Within scalar-relativistic r2SCAN, the Cr + Cu system (two neutral atoms in free space) (most stable electronic state found, E = 0 for the dissociated atoms) (remark: not checked against measurements) is found to have a V(r = 1.2 Å) of 28.78 eV, a V(r = 1.3 Å) of 17.76 eV, a V(r = 1.4 Å) of 10.90 eV, a V(r = 1.5 Å) of 6.502 eV, a V(r = 1.6 Å) of 3.626 eV and a V(r = 1.8 Å) of 0.453 eV.